r2SCAN on HSE06 geometries predicts that S on O's site next to Sn on Si's site in α-quartz SiO2 [P3221] (charge +1, spin 1/2, about C1 symmetry) has a net spin on all the O atoms of 0.21 electrons, a net spin on all the S atoms of 0.80 electrons, a net spin on all the Si atoms of -0.01 electrons and a net spin on all the Sn atoms of -0.01 electrons.
PBEsol gives the band of the antisymmetric deformation of CH3 bonded to Si (6 modes per cell) at the reacting site after the step SiMe3(NMe2) → SiMe3* + NMe2* on adsorbate-free hexagonal La2O3(0001) (1.2 nm² supercell) (remark: not checked against measurements; the product may have lower forms) an infrared intensity (per cell, field normal to the surface) of 13 km/mol.
LAK on r2SCAN geometries gives an O atom (bonded to 4 In; 3.60 Å from the defect) at an O vacancy holding one H (charge -1; as H on metal; the missing O was bonded to 4 In; nearest metals In at 1.9 Å, In at 1.9 Å, In at 2.2 Å, In at 2.7 Å and In at 3.9 Å) in amorphous mixed oxide of indium, gallium and zinc in the atomic proportions 4:1:1 (remark: such values missed their lab check; a learned potential made the glass; it may ionize in a larger cell; metals trap two of the electrons, and in HSE06 such forms are almost never as stable as charge +1; the sign means little, as η is near 1) a quadrupole coupling C_Q of ¹⁷O of -2.90 MHz.
HSE06 ΔSCF on r2SCAN geometries predicts that a hydroxyl's O at interstitial H (charge -1; with two electrons trapped on metals) in indium zinc oxide (amorphous, 1 In per 2 Zn) (remark: a learned potential made the glass; without the cell's charged background, about 0.2 eV higher per unit of positive charge; most sites may ionize in a larger cell; most sites include a lasting rearrangement of the glass; most sites are probably less stable than at charge +1) has a core-level O 1s binding-energy shift (relative to its element's mean in the defect-free film, mean over the 3 sites where it's bonded to 2 Zn) of 0.85 eV and a core-level O 1s binding-energy shift (relative to its element's mean in the defect-free film, mean over the 7 sites where it's bonded to 3 Zn) of 1.66 eV.
DD-r2SCAN gives the Hf_In–V_Ga center in InGaZnO4 [P2/m, no. 10] (cations ordered, In site with 6 O at a mean 2.19 Å, net moment 0 μB at charge +2 and 1 μB at charge +1, taken in its metastable configuration at charge +2 and at charge +1) (remark: the same atoms are lower as another defect; the spin is unsure; may be a broken-symmetry spin state; the carrier's state changes on the way, so the curve is extrapolated; the carrier changes its orbital on the way; from an extrapolated curve; such barriers missed their lab check, and real ones can be far lower) a classical capture barrier from the configuration-coordinate curves (electron capture at charge +2) of 0.40 eV.
rev-vdW-DF2 gives the reaction Ni(CH2CHCH2)Cp(g) + AlI3(g) → NiAl(s) + CpH(g) + 1/2 CH2CHCHCH2(g) + 1/2 C2H2(g) + 3/2 I2(g) (remark: this method missed its lab check, putting depositions too far uphill) an electronic reaction energy of 2.25 eV, a reaction free energy with each gas at 1 bar (200 °C) of 1.21 eV, a reaction free energy with each gas at 1 bar (300 °C) of 1.01 eV and a reaction free energy with each gas at 1 bar (400 °C) of 0.81 eV.
rev-vdW-DF2 gives CH3O* → CH3* + O* on Si-terminated HfSi(210) (b < c < a) (remark: not checked against measurements) a reaction energy (each species adsorbed separately) of -0.91 eV.
transition-state theory on PBEsol predicts that a single Ru adatom at a B step (with a triangular microfacet) of Hf(0001) (remark: the same calculation in r2SCAN+rVV10 missed its lab check on barriers; the adatom is metastable, as it's lower once it enters or rearranges the surface) has a rate per path of hopping on the terrace (25 °C) of 4.9e+07 s⁻¹, a rate per path of hopping on the terrace (100 °C) of 4.5e+08 s⁻¹, a rate per path of hopping on the terrace (250 °C) of 5.8e+09 s⁻¹ and a rate per path of hopping on the terrace (400 °C) of 2.4e+10 s⁻¹.
LAK on r2SCAN geometries predicts that a Ga atom (bonded to 4 O; to 5 O without the defect; 2.47 Å from the defect) at an O vacancy holding one H (charge -1; as H on metal; the missing O was bonded to 2 In and 2 Ga; nearest metals Ga at 2.3 Å, In at 2.3 Å, Ga at 2.5 Å, In at 2.7 Å and Ga at 2.8 Å) in indium gallium oxide (amorphous, 1 In per 1 Ga) (remark: such values missed their lab check; a learned potential made the glass; it may ionize in a larger cell; metals trap two of the electrons, and in HSE06 such forms are almost never as stable as charge +1) has a quadrupole coupling C_Q of ⁷¹Ga of 34.6 MHz.
HSE06-D3//r2SCAN+rVV10 gives Ta(NMe2)5 adsorbed on bare wurtzite ZnO(10-10) (associative (non-dissociative) adsorption at 0.54 nm⁻²) (remark: not checked against measurements) an adsorption energy (negative if bound) of -2.41 eV.
HSE06 predicts that Er_Li in ferroelectric LiTaO3 [R3c, no. 161] (μ_i = μ_i(pure element) for every species) (remark: the guest's 4f shell is frozen; not checked against measurements) has a formation energy with Fermi level in mid gap of -4.12 eV, a most stable charge with Fermi level in mid gap of 2 e and a formation energy with Fermi level at valence band top (charge +2) of -9.55 eV.
r2SCAN-D4//ωB97X-D3(BJ) gives the gas-phase dissociative electron attachment e⁻ + As(NH2)(NHtBu)2 → As(NH2)(NHtBu)⁻ + NHtBu (remark: not checked against measurements) a thermochemical threshold energy at 0 K of 1.85 eV.
LAK on r2SCAN geometries predicts that an O atom (bonded to 3 Ga; 2.52 Å from the defect) at an O vacancy with one H 3.0 Å away (charge -1; as H on metal; the missing O was bonded to 3 Ga; the metals nearest to the vacant site are Ga at 1.4 Å, Ga at 1.7 Å, Ga at 2.2 Å, Ga at 3.5 Å and Ga at 3.5 Å) in amorphous In-Ga oxide (In:Ga = 1:5) (remark: such values missed their lab check; a learned potential made the glass; metals trap two of the electrons, and in HSE06 such forms are almost never as stable as charge +1; includes a lasting rearrangement of the glass) has a quadrupole coupling C_Q of ¹⁷O of 4.12 MHz.
B2GP-PLYP-D3(BJ)//ωB97X-D3(BJ) predicts that gaseous Sc(NHMe)3 (name: tris(methylamido)scandium) (remark: not checked against measurements; the ion is at best metastable) has an adiabatic electron affinity of 0.08 eV and an anion vertical detachment energy of 0.42 eV.
r2SCAN-D4//ωB97X-D3(BJ) predicts that the gas-phase dissociative ionization e⁻ + SbCl2(NEtMe) → SbCl(NEtMe)⁺ + Cl + 2 e⁻ (remark: not checked against measurements) has a thermochemical threshold energy at 0 K of 10.14 eV.
r2SCAN gives a Zn atom (neighbours O at 1.90, 2.00, 2.01 and 2.08 Å; nearest metal Ga at 2.79 Å; 2.09 Å from the defect) at an O vacancy (charge +2; the missing O was bonded to 1 In and 2 Zn; nearest metals Zn at 2.0 Å, In at 2.0 Å, Zn at 2.1 Å, Ga at 3.5 Å and In at 3.7 Å) in amorphous mixed oxide of indium, gallium and zinc in the atomic proportions 1:2:1 (remark: not checked against measurements; a learned potential made the glass; includes a lasting rearrangement of the glass; without the cell's charged background, about 0.2 eV higher per unit of positive charge; with the core hole its sign may differ) an initial-state Zn 1s binding-energy shift (relative to its element's mean in the defect-free film) of 0.86 eV and an initial-state Zn 1s binding-energy shift (relative to the same atom without the defect) of 0.86 eV.